DFT results

We ran Stillinger-Weber (force field) on ZnSe in R3m and found that its K_0 is 63 GPa. In experiments on ZnSe (zincblende, F-43m), the bulk modulus is 62.4 GPa.

When Co4 Cu1 Pt5 in P4/mmm, tetragonal is calculated with GAM, the density of electronic states g(E) within roughly 0.2 eV on either side of the Fermi level is 1.001 states/eV per atom, the degree of spin polarisation around E_F is -69.83 % and the maximum spin magnetic moment on a single atom is 2.088 Bohr magnetons.

When Hf3 N6 Ta2 W1 in P3m1, trigonal is calculated with SevenNet-l3i5 (machine-learned potential), the formation enthalpy is -1.25 eV/atom.

When Bi3 In3 Pd1 in I4mm, tetragonal is calculated with DFT (LDA) (remark: doubtful: it includes the strain energy of another functional's geometry), the formation enthalpy is -0.07 eV/atom.

We ran hybrid DFT (HSE06) on Cd5 Pb1 S4 Se2 in P3m1, trigonal and found that its calculated minimum vertical band gap is 1.620 eV.

We ran DFT (r2SCAN) on NiGe in F-43m and found that its formation enthalpy is 0.33 eV/atom.

When 1T-SiTe₂ (-1.5% uniaxial strain parallel to [112̄0]) is calculated with HSE06+D3(BJ) (remark: doubtful: the k-mesh, or the interpolation on it, may be too coarse), the density of electronic states g(E) within roughly 0.2 eV on either side of the Fermi level is 0.308 states/eV per atom and the average Fermi velocity is 5.681 10⁵ m/s.

When As3 Ga7 N2 P2 in Cm, monoclinic is calculated with DFT-PBEsol, the mean atomic volume is 18.1 Å³ per atom.